First-principles data

[r2SCAN+SOC] Al5AgCu4 (P4/mmm), uniaxial strain ε = +2.4% along [110]: calculated band gap E_g = 0.00 eV
[LAK] W3Ta (Immm), +3% biaxial strain parallel to (100): calculated band gap E_g = 0.00 eV
[TPSS] YLiO2 (P4/nmm), constrained to the LiBiO2 lattice: electron effective mass = 0.60 m0
[MS-B86bl] Zr5MoN5 (C2/m): mean density of states in a window of roughly ±0.4 eV centred on E_F = 0.492 states/eV per atom
[PBEsol] BiSmLaO2 (P4/mmm): calculated band gap E_g = 0.00 eV
[HSE06] Bi6In3SbAs2 (C2/m): mean density of states in a window of roughly ±0.4 eV centred on E_F = 0.502 states/eV per atom
[r2SCAN] MgSr2Cl6 (C2/m): a-axis length = 12.00 angstrom, lattice constant b = 4.087 angstrom, lattice parameter c = 9.326 angstrom, mass density = 2.995 g/cm³, mean nearest-neighbor separation = 2.643 angstrom, angle between the a and c axes of the conventional cell = 91.69 deg
[r2SCAN] Sc2WMo (P4mm): calculated band gap E_g = 0.00 eV
[PBEsol] PdCo3 (Imm2): average volume per atom = 11.6 A^3/atom
[evGW@r2SCAN] PtTi3S8 (R-3m), +4.5% biaxial strain parallel to (0001): calculated band gap E_g = 1.52 eV
[HSE06+D3] C4H20B4Cl2N2O6 (P-1), uniaxial strain ε = +2.4% along [010]: average volume per atom = 9.5 A^3/atom
[SG4] LuY2La3O9 (P3m1), -0.75% biaxial strain parallel to (10-10): calculated minimum vertical band gap = 3.429 eV
[r2SCAN+D3(BJ)] TaMoSSe3 (P-3m1), at 8 GPa: elastic modulus C33 = 161.4 GPa, elastic modulus C44 = 28.46 GPa, Hill-averaged Poisson ratio = 0.285
[PET-MAD-S 1.6 (machine-learned potential)] Nb2V9 (C2/m), 3 GPa: average volume per atom = 14.1 A^3/atom
[r2SCAN+SOC] Pd4TiMg (Cmmm): E_form = -0.55 eV atom⁻¹
[HSE06] CdSn2S3 (I4/mmm), I4mm order: calculated band gap E_g = 0.00 eV
[PBEsol] Pd5NiC2 (C2): average volume per atom = 12.3 A^3/atom
[MACE-MPA-0 (machine-learned potential)] Zr2SeS (P-3m1): min. optical phonon freq. at Γ (imag. as negative) = 50.21 cm-1
[optPBE-vdW] ordered PbGe0.25Si1.75 (P3m1), constrained to the Sn4GeSi7 lattice: mean density of states in a window of roughly ±0.4 eV centred on E_F = 0.276 states/eV per atom
[PET-OMat-S (machine-learned potential)] BiCoSr2O6 (I4/m): min. optical phonon freq. at Γ (imag. as negative) = -176.8 cm-1
[PBEsol+D3(BJ)] Zn5PbS4Te2 (R3) (remark: doubtful): electron effective mass = 0.30 m0
[r2SCAN] ordered GaSbSe1.5Te1.5 (Imm2), constrained to the Sc2Sb2Se3Te3 lattice: mean density of states in a window of roughly ±0.2 eV centred on E_F = 0.409 states/eV per atom
[rVV10] HfZrS4 (P-3m1): electron effective mass = 0.80 m0
[PBEsol+DMFT] Cu5AgNi2 (C2/m): largest paramagnetic-state d-shell local moment at long times = 0.222 μ_B, maximum equal-time d-shell moment = 1.006 μ_B, mass enhancement m*/m = 1.706